With PET-MAD-S 1.6 (machine-learned potential), we obtain for K2CdF6 (space group Fm-3m) a formation energy from the elements of -2.1 eV atom⁻¹.
With DFT (r2SCAN), we obtain for InO (space group Immm, orthorhombic) a mean atomic volume of 18 Å^3/atom.
Calculations on RuPt5 (space group Cmmm, orthorhombic) with PET-OMat-S (machine-learned potential) yield a formation energy from the elements of 0.0 eV atom⁻¹.
With r2SCAN+SOC, we obtain for IrPt3Rh4 (space group R-3m, rhombohedral) (external pressure of 4.5 GPa) an electronic density of states near the Fermi level (within about 0.2 eV) of 1.399 states/eV per atom.
Calculations on ordered AlP0.6Sb0.4 (space group R3m, rhombohedral) (-4.5% biaxial strain parallel to (10-10), zero out-of-plane strain) with DFT (r2SCAN) (remark: without LO-TO splitting) yield a highest phonon wavenumber at q = 0 (without LO–TO splitting) of 489 cm⁻¹.
With r2SCAN+rVV10, we obtain for Sn2PtSSe5 (space group P3m1, trigonal) (external pressure of 6 GPa) a mean atomic volume of 21 Å^3/atom.
With hybrid DFT (HSE06), we obtain for Pt3Ge (space group Pm-3m, cubic) (keeping the Ni3Ge lattice) an electronic density of states near the Fermi level (within about 0.2 eV) of 0.209 states/eV per atom and a mean magnitude of the group velocity on the Fermi surface of 5.785 10⁵ m/s.
Calculations on Co2Ni4In2BC (space group I4/mmm, tetragonal) with SevenNet-l3i5 (machine-learned potential) yield a mean atomic volume of 12 Å^3/atom.